First-principles data

crystal  system  theory  remark  core-level Al 2p3/2 binding energy (from the vacuum level of the adsorbate-free surface, calibrated to one measured line) [eV]
bare alpha-Al2O3 (0001)  surface Al atom (bonded to 3 O, and to C of the adsorbate; 0.6 Å above the adsorbate-free surface's top heavy atom) beside reacted GaEt3 (split into C4H10Ga (on Al and O) and C2H5 (on Al)), adsorbate coverage of 0.73 per nm²  PBEsol ΔSCF on r2SCAN+rVV10 geometries  its lab check passed, but had no case like this; its calibration, in a metal, may not carry over; other products may be lower  77.56